Calculated properties

r2SCAN gives an O atom (bonded to 3 In and 1 Ga; 2.75 Å from the defect) at an O vacancy (charge +2; the missing O was bonded to 3 Ga; nearest metals Ga at 1.7 Å, Ga at 2.1 Å, Ga at 2.7 Å, Ga at 2.7 Å and In at 3.3 Å) in amorphous InGaZnO4 cooled from the melt at 3 K/ps (remark: such values missed their lab check; a learned potential made the glass; includes a lasting rearrangement of the glass) a ¹⁷O quadrupole coupling C_Q (eQV_zz/h) of 2.91 MHz and a quadrupole asymmetry parameter η of 0.36.